With DSH, we obtain for monoclinic KCaPO4 [P21/c] a calculated bandgap energy of 8.84 eV.
Calculations on tetragonal ordered Ge0.5Sn0.5Hf2C2 [I-4] (keeping the GeTa4C4Sn lattice) with DFT-HSE06 yield a calculated bandgap energy of 1.01 eV.
With r2SCAN+D3(BJ), we obtain for monoclinic WO2 [C2/c] a calculated bandgap energy of 0.00 eV.
With DFT-HSE06, we obtain for monoclinic ordered In0.6Ga0.4P0.2As0.8 [Cm] a calculated bandgap energy of 0.83 eV.
Calculations on orthorhombic Pb3O4 [Pbam] (under an applied pressure of 3 GPa) with DFT-PBEsol yield a calculated bandgap energy of 0.84 eV. Experimentally, Pb3O4 (P42/mbc) has a band gap of 2.1 eV (n-type).
With DFT-r2SCAN, we obtain for tetragonal Pd8Mn [I4/mmm] (alternating spin-up and spin-down (101) planes) a calculated bandgap energy of 0.00 eV.
With rev-vdW-DF2, we obtain for orthorhombic WTiMo2Te8 [Imm2] (under uniaxial strain of +2.4% in the [010] direction, other dimensions fixed) a calculated bandgap energy of 0.00 eV.
With rVV10, we obtain for orthorhombic AgAuBi8 [C222] a calculated bandgap energy of 0.00 eV.
With DD-PBE0, we obtain for monoclinic SOF2 [P21/c] (under an applied pressure of 1 GPa) a calculated bandgap energy of 9.39 eV.
With HISS, we obtain for hexagonal TiPt6Ge6 [P6/mmm] a calculated bandgap energy of 0.00 eV.
With r2SCAN+D3(BJ), we obtain for Ag [Im-3m] a calculated bandgap energy of 0.00 eV. In the lab, Ag (phase not stated) shows a band gap of 0 eV (a metal, no gap).
With AM05, we obtain for BaTiPb2O6 [P4mm] (remark: doubtful: the gap is so narrow that the bands may be crossed or inverted) a calculated bandgap energy of 0.08 eV.
Calculations on tetragonal CrRh4 [I4/m] (ε_biax = -3% in the (001) plane) with PBEsol+SOC yield a calculated bandgap energy of 0.00 eV.
Calculations on orthorhombic LuGe [Cmcm] with DFT-HSE06 yield a calculated bandgap energy of 0.00 eV.
With PBEsol0, we obtain for monoclinic ordered RbK0.5Na0.5CuP [Pm] a calculated bandgap energy of 2.18 eV.
With HSEsol, we obtain for rutile SnO2 [P42/mnm] a calculated bandgap energy of 2.63 eV. Experiment gives SnO2 (P42/mnm) a band gap of 3.7 eV (n-type).